First-principles data

The Sn_{Ge} defect (6-fold site) in Rh6ZrGe4 [P-6m2] (x_Sn = 12.5%) was studied in PBEsol, where its density of states N(E) averaged over approximately E_F ± 0.4 eV equals 0.475 states/eV per atom.

Within r²SCAN, Mg4BC [P3m1] is found to have a compression modulus of 78 GPa.